DFT results

tetragonal Cr1 Mn4 V3 in P4/mmm, (110) surface, top layer Cr1 Mn4 V3, then Cr1 Mn4 V3
functional: r2SCAN meta-GGA
moment within spheres of topmost atoms (V): 2.34 μB
moment within spheres of topmost atoms (Cr): 3.44 μB
moment within spheres of topmost atoms (Mn): 3.49 μB

CaFe2(P2O7)2 in P-1, (001) surface, ending in half a plane of CaFe over O
functional: r²SCAN+U
moment within spheres of topmost atoms (Fe): 3.82 μB

hexagonal B1 Fe2 O12 P3 in P63/m, (10-12) surface, top layer O, then a half-occupied layer of O, a half-occupied layer of O, a half-occupied layer of O, P, P, Fe and 2 O
functional: r²SCAN+U
moment within spheres of topmost atoms (Fe): 3.83 μB

triclinic C16H20Cl2FeMnN6O2 in P-1, (010) surface, top layer H, then N
functional: r²SCAN+rVV10
moment within spheres of topmost atoms (Mn): 4.26 μB

Ho3Co2Ge3 in Cmcm, (010) surface, ending in 2 Ho over 2 Ge
functional: r2SCAN meta-GGA
remark: 4f moments left out
moment within spheres of topmost atoms (Co): 1.36 μB

monoclinic Ba2 Cl1 F7 Ni2 in P21/m, (001) surface, top layer Cl, then Ba
functional: r²SCAN+U
moment within spheres of topmost atoms (Ni): 1.70 μB

Cu2MnGeS4 in Pmn21, (110) surface, ending in MnS over CuS
functional: r2SCAN meta-GGA
moment within spheres of topmost atoms (Mn): 4.12 μB

orthorhombic Ir1 Mn1 Si1 in Pnma, (101) surface, top layer MnSi, then Mn
functional: r2SCAN meta-GGA
moment within spheres of topmost atoms (Mn): 3.93 μB

gamma-Cu2V2O7, (001) surface, top layer Cu, then O
functional: r2SCAN meta-GGA
moment within spheres of topmost atoms (Cu): 0.56 μB

C18H32MnN2O8P2 in P-1, (010) surface, ending in H over H, CH (out of CH2O), 2 H (out of C2H3), H, C2H (out of C2H3), CO, HO (out of CH2O), H, P and 2 H
functional: r²SCAN+rVV10
moment within spheres of topmost atoms (Mn): 4.17 μB

monoclinic Cu5 O10 V2 in P21/c, (001) surface, top layer Cu, then 2 O, CuO and CuVO
functional: r2SCAN meta-GGA
moment within spheres of topmost atoms (Cu): 0.58 μB

orthorhombic Cr1 Cu1 S4 Sn1 in Imma, (110) surface, top layer a half-occupied layer of Cu, then S
functional: r2SCAN meta-GGA
moment within spheres of topmost atoms (Cr): 2.68 μB

rhombohedral Au1 Cr1 S2 in R-3m, (10-11) surface, top layer a half-occupied layer of Cr, then S
functional: r2SCAN meta-GGA
moment within spheres of topmost atoms (Cr): 2.75 μB

Ti in Fmmm, (010) surface, ending in Ti over Ti
functional: r2SCAN meta-GGA
moment within spheres of topmost atoms (Ti): 0.91 μB

MgV2O4 in I41/a, (110) surface, ending in half a plane of Mg over V2O4, pattern: 2 of 2 that end so
functional: r²SCAN+U
moment within spheres of topmost atoms (V): 1.45 μB

monoclinic Ba4 In1 Ir3 O12 in C2/m, (110) surface, top layer a half-occupied layer of In, then Ba, O, 2 O, BaO and 2 O
functional: r2SCAN meta-GGA
moment within spheres of topmost atoms (Ir): 0.74 μB

monoclinic F5 Ir1 in C2/c, (100) surface, top layer F, then F and IrF
functional: r²SCAN+rVV10
moment within spheres of topmost atoms (Ir): 0.83 μB

rhombohedral Hf1 Sn4 Ti6 in R-3m, (0001) surface, top layer Sn, then 3 Ti
functional: r2SCAN meta-GGA
moment within spheres of topmost atoms (Ti): 0.93 μB

FeNbO4 in C2/m, (010) surface, ending in half a plane of FeNbO4 over FeNbO4
functional: r²SCAN+U
moment within spheres of topmost atoms (Fe): 3.88 μB

Gd3ScO6 in R-3, (11-20) surface, ending in half a plane of Gd over O
functional: r2SCAN meta-GGA
moment within spheres of topmost atoms (Gd): 6.69 μB

monoclinic Ce1 K3 P2 S8 in P21/c, (100) surface, top layer P, then 2 S
functional: r²SCAN+rVV10
moment within spheres of topmost atoms (Ce): 0.78 μB

tetragonal Fe2 La1 Si2 in I4/mmm, (101) surface, top layer a half-occupied layer of La, then Fe
functional: r2SCAN meta-GGA
moment within spheres of topmost atoms (Fe): 2.56 μB

orthorhombic Pd2 V1 in Immm, (001) surface, top layer Pd, then V
functional: r2SCAN meta-GGA
moment within spheres of topmost atoms (V): 1.82 μB

tetragonal Mo2 O6 V1 in P42/mnm, (001) surface, top layer a half-occupied layer of VO2, then Mo
functional: r2SCAN meta-GGA
moment within spheres of topmost atoms (V): 1.12 μB